AlN(0001) surface with 3/4 of the topmost Al atoms terminated by OH and the remaining 1/4 by H2O, C atom (in C2H3O2; bonded to 3 H and C) of reacted acetic acid (split into C2H3O2 (on Al) and H (on O)), coverage 1.00 × 10¹⁴ cm⁻²; PBEsol ΔSCF on r2SCAN+rVV10 geometries (remark: not checked against measurements; the slab has an unscreened polarization field; the surface is metastable, as it has a lower form; other products may be lower); C 1s CLS vs. the C site with 3 H and one C as bonded neighbors in gas-phase AcOH -1.57 eV
the aqueous cleavage of the Si-O bond of Si-OH at a corner of the cube Si8O12, whose other corners bear H (a cluster model of SiO2) by HF, 3 further explicit waters, etchant at 1 mol/L, an alternative to the lowest path found, associative path; ωB97M-V/SMD//B3LYP-D4 (remark: this method missed its lab check); free energy of activation ΔG_act (25 °C, max. rise from reactants or any prior minimum) 66.7 kJ/mol